DFT results

At the DFT (r2SCAN) level, a Ga atom (bonded to 4 O at 1.83 to 1.93 Å) in reduced-density amorphous InGaZnO$_4$ (ρ = 5.53 g cm⁻³) (quenched sample no. 4, free of defects) (remark: such values missed their lab check; a learned potential made the glass) shows a ⁷¹Ga NMR quadrupolar coupling parameter C_Q of 20.5 MHz and an asymmetry parameter of the nuclear quadrupole interaction of 0.36.